Computed values

r²SCAN+D3(BJ) run on 2Ha-tantalum(IV) selenide, Ge_Ta, 1 in 8 finished: ΔE_sub = 3.72 eV
LDA run on Zr3O (P6322), Re_Zr, 1 in 18 (remark: doubtful: it includes the strain energy of another functional's geometry) finished: ΔE_sub = 2.04 eV
r²SCAN+rVV10 run on GeBi2Te4 (R-3m), Ta_Ge, 1 in 4 finished: ΔE_sub = 1.12 eV
HSE06 run on Pt9CuZn2 (P4/mmm), Mg_Zn, 1 in 8 finished: ΔE_sub = -1.02 eV
HSE06 run on L12 TiPt3 (Pm-3m), Lu substituting for Ti, 1 in 8 finished: ΔE_sub = -1.09 eV
HSE06 run on rhombohedral tetraaluminium tricarbide, Re_Al (4-fold site), 1 in 28 finished: ΔE_sub = 4.09 eV
PET-OMat-S (machine-learned potential) run on MnFeSn4 (I422), Re_Mn, 1 in 4 finished: ΔE_sub = 0.71 eV
HSE06 run on monoclinic digallium trisulfide (Cc), Te_S (site 2 of 3), 1 in 18 (remark: doubtful: it includes the strain energy of another functional's geometry) finished: ΔE_sub = 0.95 eV
SOGGA run on Ba8Pd3Cu (R-3m), Li_Pd, 1 in 6 (remark: doubtful: it includes the strain energy of another functional's geometry) finished: ΔE_sub = 1.69 eV
LDA run on Nb3S4 (P63/m), Sb_Nb, 1 in 12 (remark: doubtful: it includes the strain energy of another functional's geometry) finished: ΔE_sub = 4.39 eV
vdW-DF-cx run on Sr2CaTaO6 (P21/c), Y_Ca, 1 in 4 (remark: doubtful: it includes the strain energy of another functional's geometry) finished: ΔE_sub = -3.83 eV
r²SCAN+rVV10 run on ordered Mg0.25Cd0.25Hg0.5Te (R3m), Zn_Cd, 1 in 4 finished: ΔE_sub = 0.06 eV
HSE06 run on La2PtCu3 (Fmmm), Ag substituting for Pt, 1 in 6 finished: ΔE_sub = 1.83 eV
MS-PBEl run on Y2Sc6O (Fm-3m), Ti substituting for Y, 1 in 8 (remark: doubtful: it includes the strain energy of another functional's geometry) finished: ΔE_sub = 0.28 eV
SevenNet-l3i5 (machine-learned potential) run on copper selenophosphate (Pmn21), Co_Cu (site 2 of 2), 1 in 12 finished: ΔE_sub = 0.39 eV
PET-OMat-S (machine-learned potential) run on Mg10Zn3Ga3 (P-62m), Cu_Mg (next to 3 Ga, 2 Mg and 3 Zn), 1 in 20 finished: ΔE_sub = -0.05 eV